Calculated properties

## bare NiAl(110) surface, surface Ni atom (bonded to 6 Al and 3 Ni, and to S of the adsorbate; 0.1 Å below the adsorbate-free surface's top heavy atom) beside intact adsorbed thiophene, 1.08 nm⁻² coverage
r2SCAN+rVV10 results
shortest Ni–Al bond: 2.37 angstrom
longest Ni–Al bond: 2.65 angstrom
smallest bond length d(Ni–Ni): 2.75 angstrom
longest Ni–Ni bond: 2.78 angstrom
Ni(surface)-S(adsorbate) bond distance: 2.20 angstrom